First-principles data

Calculations on TiMo4Ge3 (I4/mmm) with PET-OMat-S (machine-learned potential) yield a K$_{0}$ of 176 GPa.